{"formula": "Si(100)-(2×1), with one H on each dimer atom", "case": "etch step H2O2(g) → H2O (near the surface, with no covalent bond to it) + O (on the site's neighbour Si and a further Si), with the surface's Si-Si parted (the first reaction of H2O2 near the Si-Si back bond of (*Si)2(*SiH)SiH; biaxially strained by -2%), 1.14 nm² cell", "xc": "HSE06-D3(BJ)//r2SCAN+rVV10", "remark": "a structure isn't fully relaxed; its k-points omit Γ, so the gap may be too wide", "computed bandgap of the thin slab with surface states in the adsorbed-product configuration [eV]": 0.73}
{"formula": "fifth transition state in the aqueous cleavage of the Si-Ge bond of SiF3-Ge(GeH3)3 (a cluster model of SiGe) by F⁻", "case": "3 further explicit waters, etchant at 1 mol/L, associative path; at this point: H transfer", "xc": "ωB97M-V/SMD//B3LYP-D4", "q_IAO(central Si) [e]": 2.05, "IAO atomic charge on the departing Ge atom [e]": -0.30}
{"formula": "aqueous cleavage of the Si-Si bond of Si(OH)-Si at a corner of a ten-atom cage cut from silicon and capped with H, as on a (111) face (a cluster model of silicon) by HF with H3O⁺", "case": "3 further explicit waters, etchant at 1 mol/L, its parts already together, associative path", "xc": "ωB97M-V/SMD//B3LYP-D4", "remark": "this method missed its lab check", "electronic energy of the reactant complex relative to the isolated reactants [kJ mol⁻¹]": -43.6, "ΔE_elec of TS1 (Si–F formation, H transfer) vs. separated reactants [kJ mol⁻¹]": 12.6, "E_elec rel. to isolated reactants (INT, adduct) [kJ mol⁻¹]": -0.7, "TS2 electronic energy relative to the reactant asymptote, Si-Si cleavage with transfer of 3 H [kJ mol⁻¹]": 58.4, "E_el(product complex) − E_el(separated reactants) [kJ mol⁻¹]": -128.7}
{"formula": "amorphous ternary oxide containing gallium and zinc in a mole ratio of 2 to 1", "case": "Ga atom (bonded to 4 O; 3.87 Å from the defect) at interstitial H (charge +1; as a hydroxyl; nearest metals Zn at 2.3 Å, Ga at 2.4 Å, Zn at 2.5 Å, Ga at 2.7 Å and Ga at 3.2 Å)", "xc": "DFT (r2SCAN)", "remark": "such values missed their lab check; a learned potential made the glass; includes a lasting rearrangement of the glass", "⁷¹Ga NMR quadrupolar coupling parameter C_Q [MHz]": 26.2, "electric-field-gradient (EFG) asymmetry η": 0.33}
{"formula": "initially bare 4H-SiC(11-20), after adsorbing 7.5 S per nm²", "case": "1.07 nm² cell", "xc": "r2SCAN+rVV10", "pre-modification mean Bader charge of surface Si that becomes bonded to 1 added S [e]": 2.75, "mean Bader charge of surface Si bonded to 1 added S, after modification [e]": 2.58, "average initial length of the Si–C back bonds left unbroken by the modification, for surface Si atoms that bond to 1 added S [Å]": 1.792, "mean Si–C back-bond length after modification, intact back bonds of surface Si bonded to 1 added S [Å]": 1.943}
{"formula": "rearranged form of bare β-Ga2O3(010), then modified (O replaced by 2 Cl: 2.9 per nm²)", "case": "recoil ejection of Cl from the surface, kick along the outward normal to the Cl atom, which has 1 Cl-Ga bond to the surface and is outermost, 1.37 nm² cell at 0 K", "xc": "PBEsol on r2SCAN geometries", "remark": "not checked against measurements", "neutral Cl removal energy at frozen geometry [eV]": 4.29}
{"formula": "O diffusion along the Σ5 (310)[001] symmetric tilt grain boundary in bcc Nb", "xc": "DFT (r2SCAN)", "remark": "this method missed its lab check", "barrier to interstitial diffusion of O along [001] [eV]": 0.48, "barrier to interstitial diffusion of O along [1-30] [eV]": 0.48}
{"formula": "boron nitride (BN)", "sg": "F-43m", "case": "vacancy on the N sublattice (VN), net spin 0 μB at charge +1 and 1 μB at charge 0", "xc": "hybrid DFT (HSE06)", "remark": "such values missed their lab check", "energy released on relaxing charge state +1 from the equilibrium geometry of charge state 0 to its own [eV]": 1.05, "Huang–Rhys S of the final charge state +1 after a vertical transition at the geometry of charge state 0": 12, "effective phonon energy ħΩ in charge state +1, along the +1/0 configuration coordinate [meV]": 80, "energy released on relaxing charge state 0 from the equilibrium geometry of charge state +1 to its own [eV]": 0.72, "Huang–Rhys S of the final charge state 0 after a vertical transition at the geometry of charge state +1": 9.3, "effective phonon energy ħΩ in charge state 0, along the +1/0 configuration coordinate [meV]": 68}